the reaction IrCl(CO)3* + Zn* → Ir(CO)3* + ZnCl* on Ir(111) precovered with 15.5 Zn per nm², 1.03 nm² cell by optB88-vdW//rev-vdW-DF2 (remark: the same calculation in rev-vdW-DF2 missed its lab check on clean surfaces' barriers; it may split as it lands; the barrier may be too low, as DFT didn't follow the whole path; DFT didn't follow the whole path) -> activation barrier from the separately adsorbed reactants 0.10 eV
the reaction Co(tmeda)Cl2* + Si* → Co(tmeda)Cl* + SiCl* on Co/Si-terminated CoSi2(110), tmeda: tetramethylethylenediamine by optB88-vdW//rev-vdW-DF2 (remark: the same calculation in rev-vdW-DF2 missed its lab check) -> activation barrier from the separately adsorbed reactants 0.50 eV